Calculated properties

## Ti₃WPt₂ (P4/mmm, no. 123)
LDA results
average DOS within approximately ±0.2 eV of the Fermi level: 0.996 states/eV per atom

## Cu, +5.4% [001]/[110] shear strain
HSE06 results
average DOS within approximately ±0.2 eV of the Fermi level: 0.229 states/eV per atom
average band velocity magnitude at E_F: 14.40 10⁵ m/s
τ: 3.256 GPa

## Ti3Mo (Cmcm)
r2SCAN results
average DOS within approximately ±0.2 eV of the Fermi level: 1.321 states/eV per atom

## Al₂B₃N₄Sb (Imm2, no. 44)
HSE06 results
average DOS within approximately ±0.2 eV of the Fermi level: 0.084 states/eV per atom

## Ti₄Ru₃Cu (Pmmm, no. 47)
r2SCAN results
average DOS within approximately ±0.2 eV of the Fermi level: 0.602 states/eV per atom

## CaRhP (P6₃/mmc, no. 194)
HSE06 results
average DOS within approximately ±0.2 eV of the Fermi level: 0.574 states/eV per atom

## TaRhPtCu (F-43m)
PBEsol results
average DOS within approximately ±0.2 eV of the Fermi level: 0.745 states/eV per atom
average band velocity magnitude at E_F: 3.638 10⁵ m/s

## Ba₃PtN (Pm3̄m, no. 221)
vdW-DF-cx results
average DOS within approximately ±0.2 eV of the Fermi level: 0.574 states/eV per atom

## ZrTaTiSi₆ (P2, no. 3)
PBEsol results
average DOS within approximately ±0.2 eV of the Fermi level: 0.297 states/eV per atom
G_VRH: 129.8 GPa
Hill-averaged Young's modulus: 307.8 GPa
VRH Poisson's ratio: 0.186
polycrystalline longitudinal sound velocity: 7.423 km s⁻¹
polycrystalline shear wave velocity: 4.612 km s⁻¹

## Ta₂Al (I4/mmm, no. 139)
LDA results
average DOS within approximately ±0.2 eV of the Fermi level: 0.985 states/eV per atom
average band velocity magnitude at E_F: 3.046 10⁵ m/s

## Ti5Zr (P-62m), on the lattice of Ti5Ta
r2SCAN results
average DOS within approximately ±0.2 eV of the Fermi level: 0.964 states/eV per atom

## Nb₆VAl (Pm3̄, no. 200)
TASK results
average DOS within approximately ±0.2 eV of the Fermi level: 0.935 states/eV per atom

## NiP2 (Pnnm)
PBEsol results
average DOS within approximately ±0.2 eV of the Fermi level: 0.248 states/eV per atom

## Rh₂CuAl₂ (P3m1, no. 156)
optB88-vdW results
average DOS within approximately ±0.2 eV of the Fermi level: 0.374 states/eV per atom

## Pt₃Cd (Pm3̄m, no. 221), in the Pt₃In lattice
PBEsol results
remark: doubtful
average DOS within approximately ±0.2 eV of the Fermi level: 0.989 states/eV per atom
average band velocity magnitude at E_F: 3.955 10⁵ m/s

## Nb₂WB₆ (R3̄m, no. 166)
rev-vdW-DF2 results
average DOS within approximately ±0.2 eV of the Fermi level: 0.409 states/eV per atom

## full-Heusler YPd₂Sn
r2SCAN results
average DOS within approximately ±0.2 eV of the Fermi level: 0.473 states/eV per atom
average band velocity magnitude at E_F: 5.409 10⁵ m/s

## ScIr₃C (Pm3̄m, no. 221)
LDA results
average DOS within approximately ±0.2 eV of the Fermi level: 0.492 states/eV per atom

## Ti₂NbSn (Ama2, no. 40), in the Ti₂VSn lattice
WC results
remark: doubtful: the average over energy may be far from the value at the Fermi level itself, and can even change the other way
average DOS within approximately ±0.2 eV of the Fermi level: 1.447 states/eV per atom

## MgPt₅ (Cmmm, no. 65), under uniaxial strain of +1.5% in the [100] direction
BLYP results
average DOS within approximately ±0.2 eV of the Fermi level: 0.807 states/eV per atom

## VRh₃Ga₂ (P4/mmm, no. 123)
r2SCAN results
average DOS within approximately ±0.2 eV of the Fermi level: 0.465 states/eV per atom

## NbNi₆Al (P6̄m2, no. 187)
SCAN+rVV10 results
average DOS within approximately ±0.2 eV of the Fermi level: 0.426 states/eV per atom

## LiO8 (C2), -2.4% biaxial strain in the (001) plane, other dimensions held
HSEsol results
remark: doubtful: the k-mesh, or the interpolation on it, may be too coarse
average DOS within approximately ±0.2 eV of the Fermi level: 0.179 states/eV per atom

## Zr₂Ti₂GeSi (P4mm, no. 99), ε_biax = +2% in the (001) plane, all other strains zero
AM05 results
average DOS within approximately ±0.2 eV of the Fermi level: 0.890 states/eV per atom
ΔE vs. the undeformed cell: 13.64 meV per atom
mean biaxial stress (tension positive): 5.850 GPa

## Zn₄OTe₃ (P4̄3m, no. 215)
optB88-vdW results
remark: doubtful
average DOS within approximately ±0.2 eV of the Fermi level: 0.300 states/eV per atom

## V2Ru3Zn (P4/mmm)
rev-vdW-DF2 results
average DOS within approximately ±0.2 eV of the Fermi level: 0.672 states/eV per atom

## MoRuIrO₆ (P3m1, no. 156)
HSE12s results
average DOS within approximately ±0.2 eV of the Fermi level: 0.168 states/eV per atom
spin polarisation in the vicinity of the Fermi level: 27.22 %
maximum site-projected spin moment: 1.405 μ_B

## Y₃GeTe₂ (P3̄m1, no. 164)
LDA results
average DOS within approximately ±0.2 eV of the Fermi level: 0.356 states/eV per atom

## RuCuNiAl₃ (P3m1, no. 156)
HSE06 results
average DOS within approximately ±0.2 eV of the Fermi level: 0.407 states/eV per atom

## CaPdRhGe₂ (I4̄m2, no. 119)
LDA results
average DOS within approximately ±0.2 eV of the Fermi level: 0.543 states/eV per atom

## MgRh₂NiC (P4/mmm, no. 123), ε_biax = -2.4% in the (110) plane, all other strains zero
WC results
average DOS within approximately ±0.2 eV of the Fermi level: 0.259 states/eV per atom
ΔE vs. the undeformed cell: 22.69 meV per atom
mean biaxial stress (tension positive): -12.81 GPa

## vulcanite CuTe, under biaxial strain of +3% in the (001) plane
r2SCAN+D3(BJ) results
average DOS within approximately ±0.2 eV of the Fermi level: 0.397 states/eV per atom
average band velocity magnitude at E_F: 6.486 10⁵ m/s
mean biaxial stress (tension positive): 2.147 GPa